Computed values

With Boltzmann equation in PET-MAD, on a structure that the potential relaxed and DFT didn't, we obtain for Nb4HfBa6O18 (R-3m) (temperature: 600) a relative coherence contribution to the lattice thermal conductivity at 600 K (BTE, machine-learned potential) of 37.90 %, a 4ph share of the total scattering rate of heat-carrying phonons at 600 K (phonon BTE with an ML potential) of 10.8 %, a phonon mean free path at 50% cumulative lattice thermal conductivity at 600 K (BTE, machine-learning potential) of 6.0 nm, a lattice thermal conductivity along the a axis at 600 K from the Boltzmann transport equation with a machine learning interatomic potential of 1.88 W m⁻¹ K⁻¹, a phononic thermal conductivity κ_ph parallel to the crystallographic b axis at 600 K from the BTE with a machine learning potential (MLP) of 1.88 W m⁻¹ K⁻¹ and a phonon thermal conductivity along the c axis at 600 K from the BTE with an ML potential of 1.56 W m⁻¹ K⁻¹.
Calculations on Cr2BaSi2O7 (Pnma) (temperature: 600) with Boltzmann equation in PET-OMat, on a structure that the potential relaxed and DFT didn't yield a relative coherence contribution to the lattice thermal conductivity at 600 K (BTE, machine-learned potential) of 45.54 %, a 4ph share of the total scattering rate of heat-carrying phonons at 600 K (phonon BTE with an ML potential) of 15.1 %, a phonon mean free path at 50% cumulative lattice thermal conductivity at 600 K (BTE, machine-learning potential) of 3.1 nm, a lattice thermal conductivity along the a axis at 600 K from the Boltzmann transport equation with a machine learning interatomic potential of 0.96 W m⁻¹ K⁻¹, a phononic thermal conductivity κ_ph parallel to the crystallographic b axis at 600 K from the BTE with a machine learning potential (MLP) of 1.77 W m⁻¹ K⁻¹ and a phonon thermal conductivity along the c axis at 600 K from the BTE with an ML potential of 1.42 W m⁻¹ K⁻¹.